Calculated properties

Formula & System & Functional & Shortest adsorbate–surface Ta–O distance [Å] & Shortest adsorbate–surface N–Ti distance [Å] & Largest change in tantalum-nitrogen bond length on adsorption [Å] & Largest change in carbon-nitrogen bond length on adsorption [Å] & Largest change in carbon-hydrogen bond length on adsorption [Å] \\
\hline
Ta(NMe2)5 adsorbed on bare anatase TiO2(101) & coverage 0.52 per nm², intact & r2SCAN+rVV10 & 2.27 & 2.14 & 0.317 & 0.036 & -0.011 \\